DFT results

Q: What does HSE06 give for Li2Ge2AsP (space group Pm)?
A: The max. Γ phonon freq. (computed cell) is 360.6 1/cm.

Task: estimate the PET-MAD-S 1.6 (machine-learned potential) result for RbCsZn2As2 (space group P-3m1).
Answer: max. Γ phonon freq. (computed cell) 229.5 1/cm

Task: estimate the EAM (force field) result for Co4Ag (space group Immm).
Answer: max. Γ phonon freq. (computed cell) 285.2 1/cm

Task: estimate the PBEsol result for HfS2 (hafnium disulfide) (space group Pbcn).
Answer: max. Γ phonon freq. (computed cell) 400.8 1/cm

Q: What does r2SCAN give for MgO (magnesium oxide) (space group P4_2/mnm)?
A: The max. Γ phonon freq. (computed cell) is 625.5 1/cm.

Task: estimate the PET-OMat-S (machine-learned potential) result for ordered Mg0.25Zn0.75Te (space group P-42m) (cell parameters taken from MnZn3Te4).
Answer: max. Γ phonon freq. (computed cell) 273.7 1/cm

Task: estimate the r2SCAN result for SrCa3SiGeO8 (space group C2).
Answer: max. Γ phonon freq. (computed cell) 901.4 1/cm and energy of mixing ΔE_mix (reference states: Sr4SiGeO8 and Ca4SiGeO8, both in space group F222) 3.844 meV atom⁻¹

Task: estimate the r2SCAN result for Cd3Te2Se (space group Cm).
Answer: max. Γ phonon freq. (computed cell) 174.9 1/cm and energy of mixing ΔE_mix (reference states: CdSe and CdTe, both in space group R3m) 13.20 meV atom⁻¹

Q: What does PBEsol give for Sn3As2Se3S3 (space group P1)?
A: The max. Γ phonon freq. (computed cell) is 332.9 1/cm and the energy of mixing ΔE_mix (reference states: Sn3As2S6 and Sn3As2Se6, both in space group P-3) is -0.299 meV atom⁻¹.

Q: What does HSE06 give for LaYAg2Te4 (space group P21)?
A: The max. Γ phonon freq. (computed cell) is 180.1 1/cm and the energy of mixing ΔE_mix (reference states: YAgTe2 and LaAgTe2, both in space group P212121) is 3.819 meV atom⁻¹.

Q: What does PET-MAD-S 1.6 (machine-learned potential) give for NiS (space group Fm-3m)?
A: The max. Γ phonon freq. (computed cell) is 307.1 1/cm.

Task: estimate the PBEsol result for Ca2H3Cl (space group P-3m1) (remark: doubtful: it relaxed to a cell whose proportions differ from the given one's by over 8%).
Answer: max. Γ phonon freq. (computed cell) 1135 1/cm

Task: estimate the BEEF-vdW result for LaInGaAl2 (space group Cmcm) (remark: doubtful: the differences between the cells may be largely numerical noise or rounding).
Answer: max. Γ phonon freq. (computed cell) 291.1 1/cm

Task: estimate the r2SCAN result for Sc6Zn2CO (space group Fm-3m).
Answer: max. Γ phonon freq. (computed cell) 566.2 1/cm

Q: What does r2SCAN+D3(BJ) give for Ir2SOCl2 (space group Pm)?
A: The max. Γ phonon freq. (computed cell) is 547.2 1/cm.

Task: estimate the HSE06 result for Rb2CuAgZn2Se4 (space group C2/m).
Answer: max. Γ phonon freq. (computed cell) 302.6 1/cm

Task: estimate the r2SCAN result for Cs2ZrBr6 (cesium zirconium bromide) (space group P-3m1).
Answer: max. Γ phonon freq. (computed cell) 219.5 1/cm

Task: estimate the SevenNet-0 (machine-learned potential) result for LuNi2Ge2 (space group Fmmm).
Answer: max. Γ phonon freq. (computed cell) 275.2 1/cm

Q: What does HSE06 give for LaYV2O8 (space group I-4)?
A: The max. Γ phonon freq. (computed cell) is 876.9 1/cm and the energy of mixing ΔE_mix (reference states: YVO4 and LaVO4, both in space group I41/a) is 13.06 meV atom⁻¹.

Q: What does PET-OMat-S (machine-learned potential) give for L12 TiPd3 (space group Pm-3m)?
A: The max. Γ phonon freq. (computed cell) is 239.7 1/cm.

Task: estimate the LDA result for Pb2ZnO2Cl2 (space group C2/m).
Answer: max. Γ phonon freq. (computed cell) 576.8 1/cm

Task: estimate the Stillinger-Weber (force field) result for wurtzite mercury telluride (space group P6_3mc).
Answer: max. Γ phonon freq. (computed cell) 170.8 1/cm

Q: What does HSE06 give for Si6Ge5C (space group P31m)?
A: The max. Γ phonon freq. (computed cell) is 696.8 1/cm and the energy of mixing ΔE_mix (reference states: SiC and SiGe, both in space group P63mc) is 121.8 meV atom⁻¹.

Task: estimate the PBEsol result for KTlCu4Nb2S8 (space group Pm).
Answer: max. Γ phonon freq. (computed cell) 444.6 1/cm

Q: What does r2SCAN give for ordered MgSe0.75S0.25 (space group P6_3mc)?
A: The max. Γ phonon freq. (computed cell) is 330.7 1/cm and the energy of mixing ΔE_mix (reference states: MgSe and MgS, both in space group P63mc) is 3.417 meV atom⁻¹.

Q: What does r2SCAN give for BaSrPb2O6 (space group I-42m)?
A: The max. Γ phonon freq. (computed cell) is 629.3 1/cm.

Q: What does MACE-MPA-0+D3(BJ) (machine-learned potential) give for Rb2VF4 (space group I4/mmm) (+0.5% (001) biaxial strain)?
A: The max. Γ phonon freq. (computed cell) is 459.4 1/cm, the elastic strain energy is 0.309 meV atom⁻¹ and the average in-plane stress (tensile positive) is 0.542 GPa.

Q: What does r2SCAN+D3(BJ)-ATM give for RbKPo (space group I-4m2)?
A: The max. Γ phonon freq. (computed cell) is 112.0 1/cm and the energy of mixing ΔE_mix (reference states: K2Po and Rb2Po, both in space group Fm-3m) is 7.730 meV atom⁻¹.

Task: estimate the r2SCAN result for CaMg5N4 (space group C2).
Answer: max. Γ phonon freq. (computed cell) 583.4 1/cm and energy of mixing ΔE_mix (reference states: Ca3N2 and Mg3N2, both in space group R-3c) 27.37 meV atom⁻¹

Task: estimate the PBEsol result for BeZn3SeS3 (space group Pmm2).
Answer: max. Γ phonon freq. (computed cell) 529.3 1/cm

Task: estimate the HSE06 result for Ba2Al3GaTe8 (space group P-42m).
Answer: max. Γ phonon freq. (computed cell) 362.2 1/cm and energy of mixing ΔE_mix (reference states: BaAl2Te4 and BaGa2Te4, both in space group P4/nbm) 0.358 meV atom⁻¹

Q: What does HSE06 give for MgSbAs (space group I212121)?
A: The max. Γ phonon freq. (computed cell) is 272.6 1/cm and the energy of mixing ΔE_mix (reference states: MgAs2 and MgSb2, both in space group I4122) is 0.965 meV atom⁻¹.